Calculated properties

With DFT (LDA), we obtain for ReSnS4 (space group P3m1, trigonal) a DOS within ~0.2 eV of EF of 0.504 states/eV per atom, a spin polarisation of the electronic states near the Fermi level of 51.67 % and a maximum spin magnetic moment on a single atom of 0.636 Bohr magnetons.

Calculations on Rb2WTlF6 (space group Fm-3m) with DFT-PBE yield a DOS within ~0.2 eV of EF of 1.603 states/eV per atom.

Calculations on rock-salt LaTe with DFT-PBEsol yield a DOS within ~0.2 eV of EF of 0.648 states/eV per atom, a mean Fermi speed of 6.944 10⁵ m/s, an intraband plasma frequency ωp (isotropic average) of 5.148 eV and a direction-averaged ρλ of 13.56 10⁻¹⁶ Ω m².

With revPBE, we obtain for TiWO4 (space group Cmmm, orthorhombic) (ε_biax = -0.75% in the (001) plane) a DOS within ~0.2 eV of EF of 0.656 states/eV per atom, an energy difference ΔE with respect to the unstrained lattice of 1.521 meV/atom and an average in-plane stress (tensile positive) of -2.796 GPa.